DFT results

scalar-relativistic ωB97M-V run on Cr–Ba pair (neutral atoms, isolated), lowest state found, E(AB) − E(A) − E(B) (remark: not checked against measurements) finished: pair interaction energy at an interatomic distance of 2.2 Å = 1.485 eV, pair interaction energy at an interatomic distance of 2.4 Å = 0.831 eV, pair interaction energy at an interatomic distance of 2.6 Å = 0.171 eV, pair interaction energy at an interatomic distance of 2.8 Å = -0.258 eV
ωB97M-V//PBE0-D3(BJ) run on gas-phase reaction Sn(tBu)(NMe2)3 + NH3 → Sn(NH2)(NMe2)3 + isobutane (remark: not checked against measurements) finished: ΔH_298K for the reaction = -25.3 kJ/mol, reaction Gibbs free energy at 298 K and 1 bar = -34 kJ/mol, reaction Gibbs free energy at 500 K and 1 bar = -40 kJ/mol, reaction Gibbs free energy at 700 K and 1 bar = -47 kJ/mol